Computed values

When Ti impurity in the Σ17 (410)/[001] symmetrical tilt grain boundary of fcc Cu (on the most open Cu site of the GB, 1 solute/0.79 nm²) is calculated with DFT (r2SCAN) (remark: this method missed its lab check), the segregation energy from substitutional solution in bulk copper (negative when the solute is bound) is -0.84 eV.